{"compound": "Cs2NaZnF6", "space_group": "No. 225", "system": "P = 16 GPa", "method": "r2SCAN meta-GGA", "remark": "without LO-TO splitting", "top zone-centre optical mode [1/cm]": 501}
{"compound": "SrPtSe6", "space_group": "No. 2", "method": "r2SCAN meta-GGA", "remark": "without LO-TO splitting", "top zone-centre optical mode [1/cm]": 263}
{"compound": "CuF3", "space_group": "No. 12", "method": "PET-OMat-S+D3(BJ) (machine-learned potential)", "remark": "without LO-TO splitting", "top zone-centre optical mode [1/cm]": 489}
{"compound": "Y6InBiO2", "space_group": "Fm-3m", "system": "-0.5% uniaxial strain along [110]", "method": "r2SCAN meta-GGA", "remark": "without LO-TO splitting", "top zone-centre optical mode [1/cm]": 365}
{"compound": "BaTe", "space_group": "No. 221", "method": "r2SCAN meta-GGA", "remark": "without LO-TO splitting", "top zone-centre optical mode [1/cm]": 68}
{"compound": "ScCoZn", "space_group": "Imma", "method": "HSE06 hybrid DFT", "remark": "without LO-TO splitting", "top zone-centre optical mode [1/cm]": 316}
{"compound": "Sr2MnO3", "space_group": "Immm", "method": "r2SCAN meta-GGA", "remark": "without LO-TO splitting", "top zone-centre optical mode [1/cm]": 537}
{"compound": "Hg4CdSe2Te3", "space_group": "No. 44", "system": "+1% biaxial strain parallel to (010), zero out-of-plane strain", "method": "DFT (PBEsol)", "remark": "without LO-TO splitting", "top zone-centre optical mode [1/cm]": 163}
{"compound": "BaRhCu2", "space_group": "R3m", "method": "PET-MAD-S 1.6 (machine-learned potential)", "remark": "without LO-TO splitting", "top zone-centre optical mode [1/cm]": 230}
{"compound": "HfSeH2", "space_group": "No. 160", "method": "optB88-vdW", "remark": "without LO-TO splitting", "top zone-centre optical mode [1/cm]": 1396}
{"compound": "ZnPtH6", "space_group": "No. 148", "method": "HSE06 hybrid DFT", "remark": "without LO-TO splitting", "top zone-centre optical mode [1/cm]": 2233}
{"compound": "K4AuHCl2", "space_group": "No. 10", "method": "r2SCAN+D3(BJ)-ATM", "remark": "without LO-TO splitting", "top zone-centre optical mode [1/cm]": 468}
{"compound": "ScSnTe", "space_group": "No. 129", "method": "DFT-LDA", "remark": "without LO-TO splitting", "top zone-centre optical mode [1/cm]": 203}
{"compound": "ScTe", "space_group": "No. 194", "system": "P = 1.5 GPa", "method": "PET-OMat-S (machine-learned potential)", "remark": "without LO-TO splitting", "top zone-centre optical mode [1/cm]": 222}
{"compound": "Ag2Cu2Sn", "space_group": "No. 107", "method": "DFT (PBEsol)", "remark": "doubtful: it relaxed to a cell whose proportions differ from the given one's by over 8%; without LO-TO splitting", "top zone-centre optical mode [1/cm]": 178}
{"compound": "AuReO4", "space_group": "No. 82", "method": "MACE-MPA-0 (machine-learned potential)", "remark": "doubtful: it relaxed to a cell whose proportions differ from the given one's by over 8%; without LO-TO splitting", "top zone-centre optical mode [1/cm]": 941}
{"compound": "Cs2PtF4Cl2", "space_group": "I4/mmm", "system": "+2% uniaxial strain along [001], other dimensions held", "method": "DFT (PBEsol)", "remark": "without LO-TO splitting", "top zone-centre optical mode [1/cm]": 553}
{"compound": "stannite Cu2CdSiTe4", "space_group": "I-42m", "method": "DFT (PBEsol)", "remark": "without LO-TO splitting", "top zone-centre optical mode [1/cm]": 350}
{"compound": "Pd2B", "space_group": "Pnnm", "system": "-2.4% biaxial strain in the (100) plane", "method": "DFT (PBEsol)", "remark": "without LO-TO splitting", "top zone-centre optical mode [1/cm]": 618}
{"compound": "1T-TiS2", "system": "uniaxially strained by +2% along [11-20], zero transverse strain", "method": "HSE06+D3(BJ)", "remark": "without LO-TO splitting", "top zone-centre optical mode [1/cm]": 405}
{"compound": "Rh2ZnIn", "space_group": "No. 123", "method": "HSE06 hybrid DFT", "remark": "without LO-TO splitting", "top zone-centre optical mode [1/cm]": 212}
{"compound": "Ba2SrLa3Ca6", "space_group": "I4mm", "system": "+3% biaxial strain in the (110) plane", "method": "DFT (PBEsol)", "remark": "without LO-TO splitting", "top zone-centre optical mode [1/cm]": 153}
{"compound": "MgSnO3", "space_group": "No. 11", "system": "+1.5% (001) biaxial strain", "method": "r2SCAN+D3(BJ)", "remark": "without LO-TO splitting", "top zone-centre optical mode [1/cm]": 756}
{"compound": "Y2Si2S7", "space_group": "No. 12", "method": "DFT (PBEsol)", "remark": "without LO-TO splitting", "top zone-centre optical mode [1/cm]": 527}
{"compound": "ordered La3As1.5P0.5", "space_group": "No. 8", "method": "SevenNet-0 (machine-learned potential)", "remark": "without LO-TO splitting", "top zone-centre optical mode [1/cm]": 223}
{"compound": "Ga2AlBP4", "space_group": "No. 160", "system": "-0.75% (11-20) biaxial strain", "method": "DFT (PBEsol)", "remark": "without LO-TO splitting", "top zone-centre optical mode [1/cm]": 727}
{"compound": "Rb3CrO3F3", "space_group": "No. 146", "method": "CHGNet 0.3.0+D3(BJ) (machine-learned potential)", "remark": "without LO-TO splitting", "top zone-centre optical mode [1/cm]": 846}
{"compound": "Ba3SrPb2S8", "space_group": "No. 5", "method": "r2SCAN meta-GGA", "remark": "without LO-TO splitting", "top zone-centre optical mode [1/cm]": 310}
{"compound": "SnTe", "space_group": "No. 62", "method": "PET-OMat-S (machine-learned potential)", "remark": "without LO-TO splitting", "top zone-centre optical mode [1/cm]": 131}
{"compound": "YAl3O6", "space_group": "No. 146", "system": "uniaxial strain ε = +1.5% along [0001]", "method": "DFT (PBEsol)", "remark": "without LO-TO splitting", "top zone-centre optical mode [1/cm]": 734}
{"compound": "Rb2ThAu2Te4", "space_group": "No. 12", "method": "PET-MAD-S 1.6 (machine-learned potential)", "remark": "without LO-TO splitting", "top zone-centre optical mode [1/cm]": 154}
{"compound": "TaW3Mo4", "space_group": "No. 47", "system": "with the lattice vectors of TaNb3Mo4", "method": "DFT (PBEsol)", "remark": "without LO-TO splitting", "top zone-centre optical mode [1/cm]": 249}